| Formula | Space group | System | Theory | Result |
|---|---|---|---|---|
| WBi$_2$O$_6$(100) surface | Aea2 | top layer half a layer of O, then O, from the bulk band edges | HSE06 | electron affinity 4.6 eV |
| Sc2O2Te | I4/mmm | (103) surface, ending in O over Sc2Te | r2SCAN | surface energy 0.7 J/m2 |
| PdCa$_4$O$_6$(10$\bar{1}$1) surface | R$\bar{3}$c | top layer Ca, then O, from the bulk band edges | r2SCAN | ionization potential 4.7 eV |
| orthorhombic BaCaGa4O8 | Imm2, #44 | one barium and one calcium atom with their lattice sites swapped, charge: 0 | r2SCAN | energy to exchange two nearby atoms 1.25 eV |